Crystal	Space group	Case	Functional	Lattice constant a [Å]	c lattice constant [Å]	d_avg (doped site to nearest atom) [Å]	Lattice volume change on a per-atom basis [%]
Rb2NbF6	P-3m1	Cl substituting for F, 1 in 18	r2SCAN	6.183	4.793	2.437	6.040